DFT results

crystal & symmetry & case & theory & remark & result & expt. \\
\hline
IrO2 & P42/mnm & Fe substituting for Ir, 1 in 8 & DFT-PBEsol & - & density of states within about 0.4 eV of the Fermi level 0.492 states/eV per atom; spin polarisation near the Fermi level -3.46 %; net spin moment of the cell 1.014 μB; largest spin moment on one atom 0.971 μB & - \\
wurtzite AlAs (11$\bar{2}$0) & P6$_{3}$mc, No. 186 & 10.0 Å film & RPBE & - & calculated band gap 1.62 eV & bulk AlAs (cubic, F-43m): band gap = 2.16 eV (indirect) \\
tetragonal PdSi (001) & P4/nmm, No. 129 & 5.0 Å film & PW91 & doubtful: it includes the strain energy of another functional's geometry & surface energy 0.93 J/m² & - \\
MgCrO4 & I41/amd & (110) surface, 4.7 Å film & DFT-PBEsol & doubtful & calculated band gap 2.06 eV & - \\
tetragonal InGa$_{2}$Sn$_{3}$ & I$\bar{4}$m2, No. 119 & - & DFT (LDA) & - & density of states within about 0.4 eV of the Fermi level 0.524 states/eV per atom; highest zone-centre vibration of the computed cell 165.5 cm⁻¹ & - \\
monoclinic IrCo$_{2}$Ni (100) & P2$_{1}$/m, No. 11 & 10.3 Å film & DFT-PBE & - & surface energy 2.52 J/m² & - \\
rhombohedral Ga$_{5}$PAs$_{2}$Sb$_{2}$ (11$\bar{2}$0) & R3m, No. 160 & 8.2 Å film & DFT-PBEsol & - & calculated band gap 0.75 eV & - \\
tetragonal LiCoAs & P4/nmm, No. 129 & - & MS2 & - & density of states within about 0.4 eV of the Fermi level 0.486 states/eV per atom & - \\
Cu2SO4 & Fddd & - & r²SCAN+D4 & doubtful & hole mass (harmonic mean over directions) 2.444 m_e & - \\
rock-salt NbC & Fm-3m & neutral Nb vacancy, 32-atom cell & rev-vdW-DF2 & - & density of states within about 0.4 eV of the Fermi level 0.349 states/eV per atom & - \\
orthorhombic AlInAsSb & Pmm2, No. 25 & - & r²SCAN+D3(BJ) & - & calculated band gap 0.62 eV & - \\
Ga8Se5TeS2 & - & sheet & PBEsol+D3(BJ) & - & mean electron effective mass 0.18 electron masses & - \\